First-principles data

Formula	Space group	System	Method	Remark	Swap energy ΔE_swap for two nearby atoms [eV]
spinel manganese thiochromite	Fd3̄m	Cr–Mn exchange defect, charge: 0	r²SCAN	-	1.44
Nb₃B₄	Immm	B–Nb exchange defect, charge: 0	r²SCAN	ends as another defect, in which an exchanged atom lies far from the site that it was given	8.55
calcium ferrite-type strontium indate	-	In–Sr exchange defect, charge: 0	r²SCAN	-	2.47
gittinsite (ZrCaSi₂O₇)	-	Ca–Zr exchange defect, charge: 0	r²SCAN	-	1.73
gamma-indium monoselenide	-	In–Se exchange defect, charge: 0	r2SCAN+rVV10	ends as another defect, in which an exchanged atom lies far from the site that it was given	4.59
Bi₄Au₃Pr₃	I4̄3d	Au–Bi exchange defect, charge: 0	r2SCAN+rVV10	-	3.32